## Hf(C5H5)3 crystal, molecular solid, space group: P63/m, formula units per primitive cell: 2
rev-vdW-DF2 results
average Hf–C bond length: 2.555 Å
shortest intermolecular carbon–hydrogen contact distance: 2.70 Å
shortest H···H contact between neighboring molecules: 2.34 Å
shortest C···C contact between neighboring molecules: 3.54 Å